Simulation summary

compound; symmetry; case; theory; remark; result
stannite Cu2CdSnSe4; I-42m; +1% biaxial strain in the (001) plane, other dimensions held; DFT (PBEsol); -; "mean distance to the nearest neighbour 2.464 Å; shortest distance from Sn to its first shell of neighbours 2.602 Å; longest distance from Sn to its first shell of neighbours 2.602 Å"
CoPb2TeO6; Fm-3m; +3% biaxial strain in the (001) plane, other dimensions held; DFT (PBE); not the ground state; "mean distance to the nearest neighbour 2.170 Å; shortest distance from Pb to its first shell of neighbours 2.901 Å; longest distance from Pb to its first shell of neighbours 2.942 Å"